First-principles data

Formula; Symmetry; Case; Method; Remark; Result; lab value
Ge2Si3; Imm2, no. 44; uniaxial strain ∥ [001]: -0.5%; DFT-r2SCAN; -; "m_h* (harmonic average over directions) 0.173 m_e; energy difference ΔE with respect to the unstrained lattice 0.237 meV/atom; σ_uniaxial (tensile > 0) -0.604 GPa"; -
calcium titanium tin oxide Ca3Ti2SnO9; Amm2, no. 38; -; DFT-PBE; -; m_h* (harmonic average over directions) 2.551 m_e; -
Mo2S3Se; -; sheet, +1% biaxial strain in its plane; GFN1-xTB (tight binding); -; "m_h* (harmonic average over directions) 1.215 m_e; energy difference ΔE with respect to the unstrained lattice 2.029 meV/atom; average in-plane stress (tensile positive) 1.017 N/m"; -
lead hafnium titanium oxide Pb2HfTiO6; Fm-3m, no. 225; under biaxial strain of +2% in the (001) plane; DFT-r2SCAN; -; "m_h* (harmonic average over directions) 0.456 m_e; energy difference ΔE with respect to the unstrained lattice 10.80 meV/atom; average in-plane stress (tensile positive) 6.658 GPa"; -
GeC; R-3m; at 1.5 GPa; PBE+D3(BJ); -; m_h* (harmonic average over directions) 0.765 m_e; -
W2SSe3; C2/m, no. 12; -; GFN1-xTB (tight binding); -; m_h* (harmonic average over directions) 0.758 m_e; -
Li2TaNbO6; C2; +3.6% uniaxial strain along [010]; DFT-PBE; -; m_h* (harmonic average over directions) 1.461 m_e; -
Cs2Pt3S2Se2; Fmm2, no. 42; uniaxial strain ∥ [100]: -1.5%; DFT-PBEsol; -; "m_h* (harmonic average over directions) 0.999 m_e; energy difference ΔE with respect to the unstrained lattice 0.779 meV/atom; σ_uniaxial (tensile > 0) -0.588 GPa"; -
Mo2Se3Te; Imm2, no. 44; -; rev-vdW-DF2; -; m_h* (harmonic average over directions) 1.244 m_e; -
tin lead oxide Sn9Pb3O16; C222, no. 21; -; SCAN; -; m_h* (harmonic average over directions) 0.929 m_e; -
ZrSi2O6; C222, no. 21; uniaxial strain ∥ [100]: -2%; optB88-vdW; doubtful; m_h* (harmonic average over directions) 1.998 m_e; -
lead cadmium tin telluride Pb4CdSnTe6; P-3m1, no. 164; -; DFT (LDA); -; m_h* (harmonic average over directions) 0.181 m_e; -
Sb2O5 (antimonic oxide); P21/c, no. 14; under biaxial strain of +0.8% in the (100) plane; DFT-r2SCAN; doubtful; m_h* (harmonic average over directions) 1.202 m_e; -
yttrium indium hafnium nitride Y2InHf2N5; R-3m, no. 166; -; DFT-PBE; -; m_h* (harmonic average over directions) 0.710 m_e; -
GeSSe; P3m1, no. 156; -; r²SCAN+rVV10; doubtful; m_h* (harmonic average over directions) 0.522 m_e; -
WMoSSe3; Pmn21; -1% biaxial strain in the (010) plane; PBE+D3(BJ); -; "m_h* (harmonic average over directions) 0.888 m_e; energy difference ΔE with respect to the unstrained lattice 3.183 meV/atom; average in-plane stress (tensile positive) -2.514 GPa"; -
tungsten molybdenum oxide WMo3O8; P-6m2, no. 187; -; DFT (LDA); -; m_h* (harmonic average over directions) 0.525 m_e; -
yttrium scandium indium nitride YScIn2N4; Cm, no. 8; sheared by +3% between the [001] and [010] axes; DFT-PBEsol; doubtful; m_h* (harmonic average over directions) 0.554 m_e; -
KZrPBr2; P-6m2, no. 187; -; DFT-PBE; -; m_h* (harmonic average over directions) 1.181 m_e; -
Ge2As2Te5; P-3m1, no. 164; under 0.5 GPa pressure; DFT-r2SCAN; doubtful: the gap is so narrow that the bands may be inverted; m_h* (harmonic average over directions) 0.036 m_e; -
TiO2(B); C2/m; -2% uniaxial strain along [010]; GFN1-xTB (tight binding); -; "m_h* (harmonic average over directions) 2.806 m_e; energy difference ΔE with respect to the unstrained lattice 2.405 meV/atom; σ_uniaxial (tensile > 0) -3.692 GPa"; unstrained TiO2 (anatase, I41/amd): hole mass = 0.8 m_e
chromium aluminum oxide CrAl3O6; R3, no. 146; -; SCAN; doubtful; m_h* (harmonic average over directions) 4.828 m_e; -
KI (potassium iodide); Fm-3m, no. 225; -; DFT-r2SCAN; -; "m_h* (harmonic average over directions) 1.106 m_e; melting point 850.2 K"; melting point = 693 °C (NaCl type)
Ag2TaNbO6; R3; -; PW91; -; m_h* (harmonic average over directions) 1.844 m_e; -